1. rhombohedral CrV<sub>2</sub>MoO<sub>6</sub> (space group No. 146), at 600 kelvin: r2SCAN+U lattice thermal conductivity along the a axis within a single 100 nm grain 5.7 W/(m·K), κ<sub>L</sub> along b in a single 100 nm grain 5.7 W/(m·K), single-grain lattice thermal conductivity κ<sub>l</sub> (c axis, 100 nm grain) 6.5 W/(m·K)
2. Mn3CrS6 (space group R-3), at 600 K: r2SCAN (remark: metallic, and in good metals electrons carry most of the heat; the lattice part leaves out scattering by electrons, so may be too high) lattice thermal conductivity along the a axis within a single 100 nm grain 1.3 W/(m·K), κ<sub>L</sub> along b in a single 100 nm grain 1.3 W/(m·K), single-grain lattice thermal conductivity κ<sub>l</sub> (c axis, 100 nm grain) 1.1 W/(m·K)